crystal & case & method & average bond length for the stretching mode [Å] & longitudinal interatomic force constant (Cartesian IFC) of the bond [eV/Å²] \\
\hline
α-cristobalite SiO$_2$(101) slab bearing 4.9 single silanols (≡Si-OH) per square nanometer of surface & band of the symmetric Si-C stretch of CH3 bonded to Si (mixed with the symmetric Si-O stretch of O bonded to two Si; one mode per cell) at the reacting site before the step O-SiMe3* + AlMe2(OiPr) → O-AlMe(OiPr)* + SiMe4 (earlier: SiMe3(NMe2) binds at O-H and loses NMe2 as HNMe2), 1.6 nm² surface cell & r²SCAN+rVV10 & 1.860 & 15.3 \\